DFT results

gas-phase reaction SnH2I2 → SnH2I + I by a collision-limit estimate on ωB97M(2)//PBE0-D3(BJ) (remark: not checked against measurements) -> log10 of an upper bound on the high-pressure rate constant in s⁻¹ (200 °C) -12.1, log10 of an upper bound on the high-pressure rate constant in s⁻¹ (300 °C) -7.1, log10 of an upper bound on the high-pressure rate constant in s⁻¹ (400 °C) -3.5
otherwise clean In0.5Ga0.5P(110), reaction H* + H* → H2(g) (recombinative desorption) at two bonded surface atoms (Ga-H and P-H), 1.36 nm² cell by ωB97M-V//r2SCAN+rVV10 (remark: r2SCAN+rVV10 missed its lab check on barriers; a higher saddle may lie on the way; one random arrangement of the alloy) -> activation barrier 1.87 eV, reverse barrier (from the adsorbed products) 1.56 eV
silylation channel of the gas-phase Ni(CH2CHCH2)2 + SiH4 reaction leading to Ni(CH2CHCH2)(SiH3) + CH3CHCH2 by PBE0-D3(BJ)//ωB97X-D3(BJ) (remark: not checked against measurements) -> reaction enthalpy at 298 K 95.9 kJ/mol
a-MoO3 with 4.1 OH/nm² (Mo native oxide model), reaction O-H* + MoF6 → O-MoF5* + HF, 10 Pa gas pressure, 1.46 nm² cell by transition-state theory on rev-vdW-DF2//r2SCAN+rVV10 (remark: this method missed its lab check on sticking probabilities; a higher saddle may lie on the way; an unconfirmed saddle; an upper limit; from a constrained structure, not a true saddle; one patch of a glass that a learned potential made) -> log10 of the net rate per site in s⁻¹, ignoring competing reactions (150 °C) -10.6, log10 of the net rate per site in s⁻¹, ignoring competing reactions (250 °C) -8.6, log10 of the net rate per site in s⁻¹, ignoring competing reactions (350 °C) -7.2, log10 of the net rate per site in s⁻¹, ignoring competing reactions (450 °C) -6.1
SiO2 on Si3N4, Si atom (bonded to 3 O at 1.62 to 1.67 Å and 1 Si at 2.35 Å; 1.4 Å from the defect's centre; 3.1 Å into the amorphous SiO2 from the interface) at an O vacancy (charge 0; 4.0 Å into the amorphous SiO2 from the interface) in a stack by r2SCAN ΔSCF on HSE06 geometries (remark: atoms' shifts narrowly missed their lab check; one small model of the interface; the frozen core made Si's shifts 12% too large in test molecules; includes this model's interface dipole) -> core-level Si 2p binding-energy shift (relative to the mean line inside the amorphous Si3N4 without the defect) 0.78 eV
the reaction CHCHCCHCHC* → CCHCHC* + C2H2* on Co(0001) by RPBE//rev-vdW-DF2 (remark: not checked against measurements) -> reaction energy (each species adsorbed separately) -0.24 eV
amorphous In-Ga-Zn oxide (In:Ga:Zn = 2:1:1), O atom (bonded to 2 In and 1 Ga; 2.36 Å from the defect) at interstitial H (charge +1; as a hydroxyl; nearest metals Zn at 2.4 Å, Ga at 2.5 Å, In at 2.7 Å, Zn at 2.8 Å and Ga at 3.1 Å) by DFT (r2SCAN) (remark: such values missed their lab check; a learned potential made the glass) -> quadrupole coupling C_Q of ¹⁷O 5.33 MHz, field-gradient asymmetry η 0.21
shorted FeCAP made of (001)-oriented Pca21 Hf0.5Zr0.5O2 and Ir(111) electrodes, t_FE = 8 cation layers, ordered alloy, Ir (FCC) strained to match the FE, single domain, abrupt metal/FE interfaces, P = 0 for cubic fluorite by r2SCAN+rVV10 (remark: the same calculation in HSE06 missed its lab check; the electrode is strained by up to 6.7%) -> electron barrier (interface that the polarization points away from) 2.86 eV, electron barrier (interface that the polarization points toward) 2.97 eV, hole barrier (interface that the polarization points away from) 1.77 eV, hole barrier (interface that the polarization points toward) 1.66 eV
Al2SiO5 glass, reaction Si-O + NH3 → Si-NH2 + H-O of one molecule with one Si-O bond, for cleavage of one typical 1.57 Å bond between the Si under attack (bound to 4 O) and the departing O (bound to 1 Si and 1 Al, bond angle 162°) by transition-state theory on r2SCAN+rVV10 (remark: not checked against measurements; a learned potential made the glass; other bonds change too; may be several orders of magnitude too high; the search is unsure in glasses with a metal; includes the molecule's move from another atom, where it may react more easily; the attacked bond doesn't fully break; no tunnelling or back reaction) -> log10 of the rate constant in s⁻¹ (once the molecule is beside the bond, 25 °C) -50.0
a-Si3N4 slab terminated by NH2 (4.3 nm⁻²) and NH (4.3 nm⁻²), reaction N-H* + AlHMe2 → N-AlMe2* + H2 (AlHMe2 = hydridodimethylaluminium), 10 Pa gas pressure, 1.16 nm² cell by transition-state theory on ωB97M-V//r2SCAN+rVV10 (remark: r2SCAN+rVV10 missed its lab check on sticking probabilities; a higher saddle may lie on the way; its edge-sharing tetrahedra may be unusually reactive; one patch of a glass that a learned potential made; the slab has a lower form) -> log10 of the net rate per site in s⁻¹, ignoring competing reactions (150 °C) 2.8, log10 of the net rate per site in s⁻¹, ignoring competing reactions (250 °C) 4.3, log10 of the net rate per site in s⁻¹, ignoring competing reactions (350 °C) 4.4, log10 of the net rate per site in s⁻¹, ignoring competing reactions (450 °C) 4.3
wurtzite Ga0.75Sc0.25N with Gd on 8.33% of the cation sites, stress-free, one quasi-random Ga32Sc12Gd4N48 cell by DFT (LDA) (remark: not checked against measurements) -> longitudinal sound speed along c at open circuit 6.65 km/s
methyl-functionalized amorphous SiO2 (model of SiOCH) with 2.8 Si-CH3/nm² and 1.4 OH/nm², triethylaluminium adsorbed on a full inhibitor layer of (dimethylamino)trimethylsilane (bound by SiMe3(NMe2) + H* → SiC3H9* + C2H7N; 0.7 per nm²), supercell area of 1.45 nm² by transition-state theory on r2SCAN+rVV10 (remark: not checked against measurements; one patch of a glass that a learned potential made; the slab may have a lower form; with estimated vibrations) -> Arrhenius activation energy of molecular desorption (250 °C) 0.78 eV, log10 of the prefactor of molecular desorption in s⁻¹ (250 °C) 19.5, log10 of the rate constant of molecular desorption in s⁻¹ (150 °C) 10.2, log10 of the rate constant of molecular desorption in s⁻¹ (250 °C) 12.0
AlMe3 adsorbed on bare amorphous Al2O3, coverage 0.90 per nm², reacted: split into AlC2H6 (on Al and O) and CH3 (on Al), 1 Al-C bond opened by rev-vdW-DF2//r2SCAN+rVV10 (remark: not checked against measurements; one small patch, and a learned potential made the glass; counts from the monomer, though the vapour can be largely dimers; other products may be lower) -> reactive adsorption energy from the gas (negative if exothermic) -2.85 eV
β-gallium sesquioxide, C_O, at the 4i position with 3 Ga nearest neighbours at 1.87 Å on average by DD-RSH-CAM (remark: a further charge may be stable) -> highest stable charge 4 e, lowest stable charge -1 e
WSi2 [I4/mmm], randomly placed Ge atoms on Si sites, 12.2 per 100 lattice sites, or 18% of the Si sites by r2SCAN on PBEsol geometries -> density of states at the Fermi level 0.085 states/(eV atom)
Gd-doped wurtzite AlN with Gd on 25% of cation sites, stress-free, one Al36Gd12N48 SQS, most favourable unconstrained ferroelectric reversal path identified in a cell of 48 f.u. by HSE06 on r2SCAN+rVV10 geometries (remark: not checked against measurements) -> switching barrier 49.3 meV per formula unit
cyclo[C(CH2CH3)(O)CHCHCHCH](ad) → C5H4Et(ad) + O(ad) on nickel (111) by optB88-vdW//rev-vdW-DF2 (remark: the same calculation in rev-vdW-DF2 missed its lab check) -> activation barrier from the adsorbed reactant 0.32 eV
gas-phase dissociative ionization e⁻ + IrCp(PF3) → Ir(PF3)⁺ + Cp + 2 e⁻ by B2GP-PLYP-D3(BJ)//ωB97X-D3(BJ) (remark: not checked against measurements; a ground state's spin is unsure) -> thermochemical threshold energy at 0 K 11.76 eV
chlorine substituting for oxygen in amorphous indium gallium oxide with In:Ga = 1:2 by DD-PBE0 (remark: a learned potential made the glass; not checked against measurements) -> standard deviation over sites of the reaction energy of filling the O vacancy (from ½Cl2, charge 0 when empty and +1 when filled, Fermi level at the conduction band minimum) 0.91 eV, standard deviation over sites of the reaction energy of filling the O vacancy (from ½Cl2, charge +2 when empty and +1 when filled, Fermi level at the conduction band minimum) 0.80 eV
polar orthorhombic (space group No. 29) ZrO2 co-substituted with La (6.25% of cation sites) and Ga (6.25% of cation sites) plus compensating O-site vacancies (3.12% of O sites), fully relaxed (zero stress), one Zr28La2Ga2O62 SQS realization, single ferroelectric domain, Voigt axes 1 ∥ long lattice vector and 3 ∥ P counted from fluorite by DFT (r2SCAN) (remark: not checked against measurements; the polar phase is strongly distorted) -> piezoelectric constant d33 0.2 pm/V, piezoelectric constant d31 7.2 pm/V, piezoelectric constant d32 -10.3 pm/V, piezoelectric constant d15 -1.9 pm/V, piezoelectric constant d24 19.8 pm/V, piezoelectric constant d33,f of a clamped film (along c) -1.92 pm/V
gaseous SiH(OEt)2, name: diethoxohydridosilicon by ωB97M-V//ωB97X-D3(BJ) -> change in the cation's energy on relaxing from the neutral's geometry -1.43 eV, change in the anion's energy on relaxing from the neutral's geometry -0.89 eV
Si4O5N2/Si(001) interface, Si atom (bonded to 1 O at 1.65 Å and 3 Si at 2.32 to 2.36 Å; 3.7 Å from the defect's centre; 2.5 Å into the Si from the interface) at an N vacancy (charge 0; spin moment 1 μB; 1.0 Å into the amorphous Si4O5N2 from the interface) in a stack by PBEsol ΔSCF on HSE06 geometries (remark: atoms' shifts narrowly missed their lab check; one small model of the interface; atoms move off their sites; the frozen core made Si's shifts 12% too large in test molecules) -> initial-state part of the Si 2p shift (relative to the mean line inside the Si without the defect) 0.19 eV, final-state (screening) part of the Si 2p shift (relative to the mean line inside the Si without the defect) 0.19 eV
aqueous [NiI(H2O)5]⁺, octahedral, triplet by ωB97M-V/SMD//B3LYP-D4 with 12 explicit outer waters -> total intrinsic atomic orbital charge on the outer waters 0.42 e
bare TiN(100), reaction aniline → C6H6N* + H* (by C-H scission, with the H going to the surface's N), 1.16 nm² cell by RPBE//r2SCAN+rVV10 (remark: r2SCAN+rVV10 missed its lab check on barriers) -> activation barrier (from the adsorbed state) 1.26 eV, transition-state energy (relative to the separated reactants) 1.44 eV
polar o-Hf0.5Zr0.5O2 with 3.12% of the cations replaced by Sr and 1.56% of the O sites left vacant as compensation, Zr16Hf15SrO63 SQS (one configuration), (111) film, in-plane strain +1% biaxial, single domain, long axis labelled 1, polarization axis labelled 3 with its sense taken from the fluorite parent by DFT (PBEsol) (remark: not checked against measurements) -> elastic constant C11 332 GPa, elastic constant C22 358 GPa, elastic constant C33 357 GPa, elastic constant C23 117 GPa, elastic constant C13 102 GPa, elastic constant C12 128 GPa
wurtzite GaN with Mg on 8.33% of the cation sites and Hf on 8.33% of the cation sites, (0001) film at -2% biaxial strain, one quasi-random Ga40Mg4Hf4N48 cell by DFT (r2SCAN) (remark: the same calculation in r2SCAN+rVV10 missed its lab check) -> optical permittivity perpendicular to c 5.38, optical permittivity along c 5.68
InGaZnO4 in the amorphous phase, O atom (bonded to 1 In and 3 Zn; 3.22 Å from the defect) at an O vacancy holding one H (charge -1; as H on metal; the missing O was bonded to 2 In, 1 Ga and 1 Zn; nearest metals Zn at 1.6 Å, Ga at 2.2 Å, In at 2.4 Å, Ga at 3.1 Å and In at 3.3 Å) by HSE06 on r2SCAN geometries (remark: such values missed their lab check; a learned potential made the glass; metals trap two of the electrons, and in HSE06 such forms are almost never as stable as charge +1) -> quadrupole coupling C_Q of ¹⁷O 3.10 MHz
clean Si(001)-(2×1) surface, band of the wag of SiH2 bonded to C and Ge (mixed with the rock of CH3 bonded to Si; one mode per cell) at the reacting site after the step SiH3CH3(g) → SiH2CH3* + H* (at the two atoms of one dimer (bare Si and bare Ge)), simulation cell of 2.4 nm² by rev-vdW-DF2 (remark: not checked against measurements; the product may have lower forms) -> infrared intensity (per cell, field normal to the surface) 8.0 km/mol
single gas-phase pair of neutral I and Hf atoms, lowest-energy state found, separate α and β spatial orbitals by scalar-relativistic r2SCAN -> net number of unpaired spins (1.1 Å apart) 1, net number of unpaired spins (1.2 Å apart) 1, net number of unpaired spins (1.3 Å apart) 1, net number of unpaired spins (1.4 Å apart) 3, net number of unpaired spins (1.5 Å apart) 3, net number of unpaired spins (1.6 Å apart) 3
dissociative (e,2e) reaction of gas-phase CHF2I leading to neutral CF2I and the H⁺ ion by CCSD(T)//ωB97X-D3(BJ) -> thermochemical threshold energy at 0 K 17.79 eV
amorphous SiCN:H with a hydrogen content of 39 at.% (simulation cell Si36N22C28H54), reaction Si-C + CH3OH → Si-OCH3 + H-C of one molecule with one Si-C bond, attack at the Si of one SiN1C3 unit, 1.87 Å bond taken as typical, leaving C attached to 2 H and 2 Si at 105°, 113° and 117° to this bond by transition-state theory on r2SCAN+rVV10 (remark: not checked against measurements; the glass is a bond-switching model; may be several orders of magnitude too high; no tunnelling or back reaction) -> log10 of the rate constant in s⁻¹ (once the molecule is beside the bond, 25 °C) -36.1, log10 of the rate per bond in s⁻¹ (in equilibrium with the gas at 1 bar, 25 °C) -36.2
reaction Mo((CH3)3CN)2Cl2* + Al(CH3)3* → Mo((CH3)3CN)2Cl* + Al(CH3)3Cl* on Mo(110) by r2SCAN+rVV10//rev-vdW-DF2 (remark: this method puts whole depositions too far uphill; a pose with a barely broken bond is lower) -> reaction energy (each species adsorbed separately) 1.18 eV